DFT results

Y₂PoSe₂ (space group #71) / r2SCAN+rVV10 / volume: 32.6 Å³ per atom